Task: estimate the LDA result for the (11-20) surface plane of SnHgS2 in P-3m1, no. 164 (9.1 Å slab) (remark: doubtful: it includes the strain energy of another functional's geometry).
Answer: specific surface energy 0.5 J/m2

Q: What does r2SCAN+D3(BJ) give for the Sb_Si defect in SiS2 in P21/c, no. 14 (sublattice concentration 1/12)?
A: The substitution energy E_sub is 2.7 eV.

Q: What does BEEF-vdW give for the (11-20) surface plane of BeZn2SeTe2 in P3m1, no. 156 (4.1 Å slab)?
A: The electron affinity (EA) is 3.3 eV.

Task: estimate the WC result for the (100) surface plane of CaPtGeSi2 in I4mm, no. 107 (12.8 Å slab).
Answer: density of states within about 0.2 eV of the Fermi energy 0.345 states/eV per atom